Calculated properties

Within DFT-r2SCAN, LaCePt8In2 (P-4m2) is found to have a density of states within about 0.4 eV of the Fermi level of 0.958 states/eV per atom and an energy of mixing from CePt4In and LaPt4In in the F-43m structure of 2.778 meV/atom.